Calculated properties

According to PBE-D4, framework Ti in STF-type SiO₂ (4 Ge) has a binding of CH3CN of 61.8 kJ/mol, a density of 2.05 g/cm³ and a largest sphere that passes of 4.5 Å.